We ran HSE06 on interstitial Ta in beta-Si3N4 in P63/m (charge +1, spin 1, about S6 symmetry, nucleus: N with 3 Si at 1.76 to 1.77 Å and 1 Ta at 2.41 Å, 2.41 Å from the atom with the most spin, mean of 6 alike) and found that its smallest-magnitude principal value of the ¹⁴N hyperfine tensor is -0.33 MHz, its intermediate-magnitude principal value of the ¹⁴N hyperfine tensor is -0.68 MHz, its largest-magnitude principal value of the ¹⁴N hyperfine tensor is -1.05 MHz and its core contribution to A_iso(¹⁴N) is 0.15 MHz.